crystal	symmetry	case	method	remark	result	experiment
perovskite (BaZrO₃)_8 containing 6 substitutional Ca at Ba positions	-	one quasi-random cell, stress-free, space group P42mc, pseudocubic axes a ≤ b ≤ c	GGA-PBEsol	not checked against measurements; the perovskite cell's tilts and polarity may come from its cation order	mean bond angle at the anions that join octahedra 149.9 degrees	-
gas-phase reaction NiHI → Ni + HI	-	-	PBE0-D3(BJ)	not checked against measurements; spin-orbit coupling is treated only roughly; a ground state's spin is unsure	reaction enthalpy at 298 K 195.0 kJ/mol; reaction entropy at 298 K and 1 bar 95 J/(mol K)	-
reaction CCCC* → 2 C2* on Si-terminated MnP-type RhSi(011) (axes b < a < c)	-	-	RPBE//rev-vdW-DF2	not checked against measurements	reaction energy (each species adsorbed separately) 0.87 eV	-
gas-phase dissociative ionization e⁻ + YH(OMe)2 → Y(OMe)2⁺ + H + 2 e⁻	-	-	CCSD(T)//ωB97X-D3(BJ)	not checked against measurements	thermochemical threshold energy at 0 K 8.43 eV	-
reactant complex (RC) for the addition reaction RuOF₄ + CH₃OH → Ru(CH₃O)(OH)F₄ in the gas phase	-	singlet	PW6B95-D3(BJ)//ωB97X-D3(BJ)	not checked against measurements	enthalpy at 298 K relative to the separated reactants -42.5 kJ/mol	-
antipolar orthorhombic (Pbca) HfO₂ co-doped with 6.25 cat.% Al and 6.25 cat.% Ta	-	stress-free, one quasi-random Hf28Al2Ta2O64 cell	r²SCAN	not checked against measurements	shortest edge of the pseudocubic cell 4.973 Å; middle edge of the pseudocubic cell 5.040 Å; longest edge of the pseudocubic cell 5.199 Å	-
SiClOC(CH₃)(CHC(CH₃)(O))* → acac* + SiCl* on the Ru/Si-terminated (110) surface of CsCl-type RuSi	-	acac: acetylacetonate	rev-vdW-DF2	not checked against measurements	reaction energy (each species adsorbed separately) 0.58 eV	-
interstitial H at the coincidence interface of C54 TiSi2(001) with Si-terminated 3C-SiC(111)	-	one solute atom per 0.59 nm², matched at 3:7 surface cells, rotated by 10.7°, SiC strained by 1.6% and 1%, with a the shortest axis and c the longest	r²SCAN	this method missed its lab check; an idealized interface, with no sites tried inside the SiC; includes a transfer of charge that parted faces wouldn't have	Rice-Wang change in the work of separation per solute atom (negative if embrittling) (solute on the SiC fracture surface) -1.78 eV; change in the work of separation per area (solute on the SiC fracture surface) -0.48 J/m²	-
diamond cubic silicon	Fd-3m	Hᵢ center, net spin 0 μB at charge +1 and 1 μB at charge 0	HISS	one charge is never the lowest (negative U); this method missed its lab check	transition level above valence band (+1/0) 1.21 eV; transition level below conduction band (+1/0) 0.21 eV	Si (Fd-3m): defect level below the conduction band 0.18 eV (single crystal, for H, donor, bond-centred interstitial H, approximate, DLTS and muon spin rotation), defect level below the conduction band 0.175 eV (for H, donor (0/+), bond-centred interstitial H, ionization enthalpy, in situ DLTS)
(-111)-oriented monoclinic HfO₂ with a bare surface	-	band of the Mo-Cl stretch of Cl bonded to Mo (one mode per cell) at the reacting site after the step MoO2Cl2 → MoO2Cl* + Cl*, 1.3 nm² cell	GGA-PBEsol	the product may have lower forms	mean length of the stretching bonds 2.246 Å	-
aqueous-phase reaction of HF, aided by H₃O⁺, with the silicon nitride model compound SiF₃-NHSiH₃ to break the Si–N bond	-	3 further explicit waters, etchant at 1 mol/L, its parts already together, associative path	ωB97M-V/SMD//B3LYP-D4	this method missed its lab check; no saddle was found, so a constrained structure stands in for it	electronic energy of the third transition state relative to the separated reactants (Si-N breaks) -45.6 kJ/mol	-
ordered Hf₀.₅Zr₀.₅O₂	Pc	Sr_Hf center, polar orthorhombic phase, Hf and Zr in alternate (001) planes, charge -2, atom: Hf with 7 O at 1.96 to 2.28 Å, 3.8 Å from the defect	r²SCAN ΔSCF	such values missed their lab check, which had only other elements; the frozen core may make Hf's shifts 10 to 20% too large	core-level Hf 4f binding-energy shift (relative to the perfect crystal) -0.43 eV; initial-state part of the Hf 4f shift (relative to the perfect crystal) -0.43 eV; final-state (screening) part of the Hf 4f shift (relative to the perfect crystal) 0.00 eV	-
trimolybdenum silicide	Pm-3n	random distribution of Si on the Mo sublattice, 3.1 per 100 lattice sites, or 4% of the Mo sites, atoms at rest, averaged over directions	LDA + Kubo-Greenwood on PBEsol geometries	not checked against measurements	residual resistivity 45.1 μΩ cm; residual resistivity per defect concentration 14 μΩ cm per % of sites	-
bare TiN(100) surface	-	reaction [C5H4N]* + RuCp2 → C5H5* + [C5H4N]Ru(C5H5)* (RuCp2 = bis(cyclopentadienyl)ruthenium) at a full inhibitor layer of pyridine (bound by pyridine → C5H4N* + ½ H2; 4.5 per nm²), less one molecule per cell,, 1.78 nm² cell	r²SCAN+rVV10	not checked against measurements; a structure isn't fully relaxed; from a constrained structure, not a true saddle	transition-state energy (relative to the separated reactants) 6.09 eV; activation barrier (from the adsorbed state) 6.69 eV	-
a-InGaZnO (In:Ga:Zn = 5:1:6)	-	Zn atom (neighbours O at 1.93, 1.94, 1.96 and 2.03 Å; nearest metal Zn at 2.91 Å; 4.52 Å from the defect) at interstitial H (charge 0; as H on metal; nearest metals Zn at 1.7 Å, In at 2.3 Å, In at 2.5 Å, In at 3.1 Å and Zn at 3.2 Å)	HSE06 on r²SCAN geometries	a learned potential made the glass; the structure isn't a minimum in HSE06; this form is never the stable one in HSE06	net s spin on the atom (in its PAW sphere) 0.000 electrons; net p spin on the atom (in its PAW sphere) 0.001 electrons; net d spin on the atom (in its PAW sphere) 0.003 electrons	-
hydroxylated α-Al2O3(0001), with 15.3 bridging OH per nm²	-	Cl atom (bonded to Al; accepting 2 H bonds from O) of intact adsorbed AlMe2Cl, coverage 0.73 per nm²	HSE06 ΔSCF on r²SCAN+rVV10 geometries	not checked against measurements	core-level Cl 2p3/2 binding-energy shift (relative to Cl bonded to Al in gaseous AlMe2Cl) -2.64 eV	-
a-InGaZnO (In:Ga:Zn = 5:1:3)	-	O atom (bonded to 3 In and 1 Zn; 2.56 Å from the defect) (the higher in shift of 2 such) at interstitial H (charge -1; as H on metal; nearest metals In at 1.9 Å, In at 1.9 Å, In at 2.5 Å, In at 2.8 Å and Zn at 3.3 Å)	r²SCAN	not checked against measurements; a learned potential made the glass; usually not the lowest form at this charge; without the cell's charged background, about 0.2 eV higher per unit of positive charge; with the core hole its sign may differ	initial-state O 1s binding-energy shift (relative to its element's mean in the defect-free film) -0.37 eV; initial-state O 1s binding-energy shift (relative to the same atom without the defect) -0.08 eV	-
CH₃CH(CH₃)NCHCH* dissociation into CH₃CH(CH₃)N* and C₂H₂* on the Ni/Si-terminated NiSi(111) surface	-	-	harmonic transition-state theory on optB88-vdW//rev-vdW-DF2	the same calculation in rev-vdW-DF2 missed its lab check on barriers; the surface itself rearranges	log10 of the forward rate constant in s⁻¹ (200 °C) -1.0; log10 of the forward rate constant in s⁻¹ (300 °C) 1.4; log10 of the forward rate constant in s⁻¹ (400 °C) 3.1; log10 of the backward rate constant in s⁻¹ (300 °C, per site at unit coverages) -0.1	-
amorphous InGaZnO4 (cooled at 270 K/ps)	-	O atom (bonded to 3 Ga at 1.78 to 1.96 Å), defect-free, quenched sample 7	LAK on r²SCAN geometries	such values missed their lab check; a learned potential made the glass	quadrupole coupling C_Q of ¹⁷O 4.39 MHz	-
pseudomorphic Zn overlayer on single-layer MoS₂	-	-	GGA-PBEsol	the same calculation in r2SCAN+rVV10 missed its lab check on wetting	energy per atom to add monolayer 1 from the unstrained bulk metal (negative if it wets) 0.87 eV; energy per atom to add monolayer 2 from the unstrained bulk metal 0.21 eV; energy per atom to add monolayer 3 from the unstrained bulk metal 0.18 eV; change in surface energy from the first monolayer, against the bulk metal 1.63 J/m²; binding energy per atom of the first monolayer against free atoms (positive if bound) 0.71 eV	-
4H-SiC (space group P6₃mc) in which Te replaces 2.08% of the C atoms (1.0×10²¹ cm⁻³)	-	periodic array of neutral dopants, site beside 4 Si (hexagonal), at the undoped r2SCAN lattice, site symmetry m, no spin-orbit coupling	HSE06 on r²SCAN geometries	not checked against measurements; another form is close in energy, and other methods may prefer it; the conduction band edge is ill-defined	shift on doping of the lowest level into which the conduction band edge splits -1.279 eV; spectral weight of the lowest level into which the conduction band edge splits 14 %; shift on doping of the second-lowest level into which the conduction band edge splits -0.154 eV; spectral weight of the second-lowest level into which the conduction band edge splits 15 %; shift on doping of the third-lowest level into which the conduction band edge splits -0.040 eV; spectral weight of the third-lowest level into which the conduction band edge splits 53 %	-
bare AlN(10-10) surface	-	O atom (bonded to H and C; donating an H bond to N) of intact adsorbed HCOOH, coverage 1.08 per nm²	r²SCAN on r²SCAN+rVV10 geometries	at best metastable, as a reacted form is lower	Bader charge of O (ground state) -1.24 e; Bader charge of O (with the core hole, counting its charge) -0.76 e; adsorbate's gain of Bader electrons with the core hole (which overstates the charge transfer) 0.30	-
a-InGaZnO (In:Ga:Zn = 10:1:1)	-	In atom (bonded to 5 O at 2.05 to 2.15 Å), defect-free, quenched sample 4	HSE06 on r²SCAN geometries	such values missed their lab check, which had only other elements; a learned potential made the glass	quadrupole coupling C_Q of ¹¹⁵In 207 MHz	-
chlorine at the coincidence interface of iridium (111) with silicon-terminated 3C-SiC(111)	-	one solute atom per 0.77 nm², matched at 4:3 surface cells, rotated by 30°, SiC strained by 1.9% and 1.9%	RPBE	not checked against measurements; an idealized interface, with no sites tried inside the SiC	segregation energy from a substitutional site in bulk Ir (negative if bound) (most stable site) -1.84 eV	-